{"compound": "orthorhombic SnY2Zn2", "space_group": "Cmmm", "method": "r2SCAN meta-GGA", "electrons per atom (filled shells, Sn 5p)": 3.2, "band centre from the Fermi level (filled shells, Sn 5p) [eV]": -2.44}
{"compound": "C14H15Cl2HgN3", "space_group": "P-1", "method": "r2SCAN+rVV10", "electrons per atom (filled shells, N 2p)": 3.3, "band centre from the valence band top (filled shells, N 2p) [eV]": -4.90, "electrons per atom (filled shells, H 1s)": 0.7, "band centre from the valence band top (filled shells, H 1s) [eV]": -6.17, "electrons per atom (filled shells, Hg 5d)": 9.9, "band centre from the valence band top (filled shells, Hg 5d) [eV]": -6.32}
{"compound": "Rb3Np2PuS6", "space_group": "C2/m", "method": "r2SCAN+rVV10", "electrons per atom (filled shells, Rb 4p)": 6.0, "band centre from the valence band top (filled shells, Rb 4p) [eV]": -11.80, "electrons per atom (filled shells, Np 6d)": 1.9, "electrons per atom (filled shells, Np 5f)": 4.2, "band centre from the valence band top (filled shells, Np 5f) [eV]": -0.64, "electrons per atom (filled shells, Pu 6d)": 2.0}
{"compound": "monoclinic AgCs3F8Rb4", "space_group": "C2/m", "method": "r2SCAN meta-GGA", "electrons per atom (filled shells, F 2p)": 5.8, "band centre from the valence band top (filled shells, F 2p) [eV]": -2.00}
{"compound": "orthorhombic Al4BaNa2O16Si4", "space_group": "Iba2", "method": "r2SCAN meta-GGA", "electrons per atom (filled shells, Ba 5p)": 5.9, "band centre from the valence band top (filled shells, Ba 5p) [eV]": -9.70, "electrons per atom (filled shells, Al 3p)": 0.7, "band centre from the valence band top (filled shells, Al 3p) [eV]": -3.33, "electrons per atom (filled shells, Si 3p)": 0.9, "band centre from the valence band top (filled shells, Si 3p) [eV]": -3.78}
{"compound": "Y4Ta2Ge3C3", "space_group": "C2/c", "method": "r2SCAN meta-GGA", "electrons per atom (filled shells, C 2p)": 3.3, "band centre from the Fermi level (filled shells, C 2p) [eV]": -3.15}
{"compound": "monoclinic As4Ni3PdTiZr2", "space_group": "Pm", "method": "r2SCAN meta-GGA", "electrons per atom (filled shells, Zr 4d)": 3.1, "band centre from the Fermi level (filled shells, Zr 4d) [eV]": -3.04, "electrons per atom (filled shells, Ti 3d)": 2.9, "band centre from the Fermi level (filled shells, Ti 3d) [eV]": -2.25, "electrons per atom (filled shells, Ni 3d)": 8.9, "band centre from the Fermi level (filled shells, Ni 3d) [eV]": -2.26}
{"compound": "tetragonal In5IrSr", "space_group": "P4/mmm", "method": "r2SCAN meta-GGA", "electrons per atom (filled shells, Ir 5d)": 8.2, "band centre from the Fermi level (filled shells, Ir 5d) [eV]": -2.48, "electrons per atom (filled shells, In 5s)": 1.2, "band centre from the Fermi level (filled shells, In 5s) [eV]": -5.43, "electrons per atom (filled shells, In 5p)": 2.0, "band centre from the Fermi level (filled shells, In 5p) [eV]": -2.93}
{"compound": "orthorhombic ordered Hf1.5Zr2.5N", "space_group": "Ibam", "method": "r2SCAN meta-GGA", "electrons per atom (filled shells, Hf 5d)": 2.7, "band centre from the Fermi level (filled shells, Hf 5d) [eV]": -1.95, "electrons per atom (filled shells, Zr 4d)": 3.0, "band centre from the Fermi level (filled shells, Zr 4d) [eV]": -1.52, "electrons per atom (filled shells, N 2p)": 4.1, "band centre from the Fermi level (filled shells, N 2p) [eV]": -5.02}
{"compound": "monoclinic As6MgSc5", "space_group": "C2/m", "method": "r2SCAN meta-GGA", "electrons per atom (filled shells, Sc 3d)": 1.7, "electrons per atom (filled shells, As 4s)": 1.6, "band centre from the Fermi level (filled shells, As 4s) [eV]": -10.14, "electrons per atom (filled shells, As 4p)": 4.2, "band centre from the Fermi level (filled shells, As 4p) [eV]": -2.04}
{"compound": "trigonal Al8SrY3", "space_group": "P3m1", "method": "r2SCAN meta-GGA", "electrons per atom (filled shells, Y 4d)": 2.2, "band centre from the Fermi level (filled shells, Y 4d) [eV]": -1.79, "electrons per atom (filled shells, Al 3p)": 2.3, "band centre from the Fermi level (filled shells, Al 3p) [eV]": -2.92}
{"compound": "monoclinic Cs3Dy2PrS6", "space_group": "C2/m", "method": "r2SCAN+rVV10", "electrons per atom (filled shells, Cs 5p)": 6.0, "band centre from the valence band top (filled shells, Cs 5p) [eV]": -7.91, "electrons per atom (filled shells, Pr 5d)": 1.8, "electrons per atom (filled shells, Dy 5d)": 1.8, "electrons per atom (filled shells, S 3p)": 4.9, "band centre from the valence band top (filled shells, S 3p) [eV]": -1.30}